A freestanding sheet of ordered W₀.₅Mo₀.₅SSe [#6] (2L) was studied in HSE06@PBE, where its valence band maximum below the vacuum level equals 5.37 eV.
Within r2SCAN+rVV10, ordered W₀.₅Mo₀.₅S₁.₅Se₀.₅ [#8] is found to have a calculated largest E_g near the Fermi energy of 0.881 eV and a calculated energy gap between occupied and unoccupied states of 0.881 eV.
The (101̄1) surface plane of Mo₂N [#166] (d_slab = 4.9 Å) was studied in WC, where its density of states within about 0.2 eV of the Fermi energy equals 0.671 states/eV per atom.
The (110) surface plane of B2 AlRu (d_slab = 6.3 Å) was studied in AM05, where its workfunction equals 4.55 eV.
Within PBE, the (100) surface plane of γ-CuTi [#129] (d_slab = 4.6 Å) (remark: doubtful: it includes the strain energy of another functional's geometry) is found to have a surface energy per unit area of 1.98 J/m^2.
ordered HfSnS₂.₅SeTe₀.₅ [#1] was studied in PBE, where its average volume per atom equals 26.4 A^3/atom.
The (100) surface plane of Si₃CGe₂ [#44] (d_slab = 5.5 Å) was studied in PBE, where its workfunction equals 4.90 eV.
ordered Ta₀.₅Nb₀.₅C [#187] was studied in LDA, where its ΔH_f equals -0.22 eV/atom.
The neutral sulfur vacancy (V_{S}) (site 3 of 3) in ordered CdS₀.₇₅Se₀.₂₅ [#156] (32-atom cell, μ_i = μ_i(pure element)) was studied in PBEsol, where its E_form equals 2.80 eV.
Within LDA, a neutral zinc antisite on the gallium site (Zn_{Ga}) in ordered Mg₀.₅Zn₀.₅Ga₂O₄ [#216] (28-atom cell, μ_i = μ_i(pure element)) (remark: doubtful: it includes the strain energy of another functional's geometry) is found to have an E_form of 2.98 eV.
Within PBE+D3(BJ), a freestanding sheet of ordered WS₁.₇₅Te₀.₂₅ [#8] (thickness 1 layer) is found to have a mean nearest-neighbour distance of 2.436 Å, a vertical height h between the lowest and highest atoms of 3.552 Å and a cell parameter a of 6.385 Å.
Within PBEsol, a (100) slab of PbMg (slab thickness of about 11 Å, indexed in the ordered cell, Mg atoms nearest the surface replaced with Li) is found to have a density of states within about 0.2 eV of the Fermi energy of 0.524 states/eV per atom.
Within MEAM (force field), the (112̄0) surface plane of SiC [#187] (d_slab = 10.8 Å) is found to have a surface energy per unit area of 3.33 J/m^2. Measurements on SiC (hexagonal, P63mc) find a mean surface energy of 3 J/m².
The (001) surface plane of CuSr₂O₃ [#71] (d_slab = 18.8 Å) was studied in PBEsol, where its workfunction equals 2.13 eV.
wurtzite Si₀.₅Ge₀.₅ [#186] was studied in PBE0@PBE, where its calculated VBM–CBM gap equals 1.59 eV. When Si0.5Ge0.5 (alloy, amorphous) is measured, the optical gap is 1.43 eV (film, hydrogenated a-Si,Ge:H, about 50 at.% Ge, magnetron sputtered, Tauc plot).
Within r2SCAN, the (110) surface plane of ordered Sc₀.₅In₀.₅N [#123] (d_slab = 9.1 Å) is found to have a mean nearest-neighbour distance of 2.232 Å, a slab thickness d between the centres of the outermost atoms of 6.963 Å and a shortest interatomic distance of 2.166 Å.
Within r2SCAN, the neutral carbon vacancy (V_{C}) (site 1 of 3) in LiB₂C₄ [#38] (28-atom host supercell) is found to have a density of states within about 0.4 eV of the Fermi energy of 0.076 states/eV per atom.
Within PBE, silicon-site germanium (Ge_{Si}) (site 4 of 4) in ordered Sn₀.₂Si₀.₈C [#160] (1 of 16 replaced) is found to have a cell parameter a of 3.202 Å, a lattice constant c of 39.51 Å, an average of the 4 shortest interatomic distances from the doping site of 1.997 Å and a ΔV_atom/V_atom of 0.744 %.
Within PBE+D3(BJ), a freestanding sheet of ordered BiSbSe₀.₅Te₂.₅ [#6] (2L) (remark: doubtful) is found to have a conduction band minimum below the vacuum level of 4.28 eV.
The (001) surface plane of Fe [#225] (d_slab = 9.1 Å) was studied in WC (remark: doubtful: it includes the strain energy of another functional's geometry), where its surface energy per unit area equals 2.98 J/m^2. Measurements on Fe (phase not stated) find a mean surface energy of 2 J/m² (high temperature, creep of wires).
The (112̄0) surface plane of WZ InAs (d_slab = 4.3 Å) was studied in r2SCAN, where its valence band maximum below the vacuum level equals 5.54 eV. Experimentally, InAs (F-43m) has an ionisation energy of 5.42 eV.
Within r2SCAN, TiSiC₂ [#156] is found to have a calculated direct band gap of 1.231 eV.
A (010) slab of SnIn (slab thickness ca. 10 Å, Miller indices {110} in the underlying cubic lattice, Al substitution at the outermost In positions) was studied in PBEsol (remark: doubtful), where its density of states within about 0.2 eV of the Fermi energy equals 0.457 states/eV per atom.
A neutral Ru-on-Ir antisite in RuIr [R-3m] (32-atom cell, Ru-rich) was studied in PET-OMat-S (machine-learned potential), where its E_form equals 0.09 eV.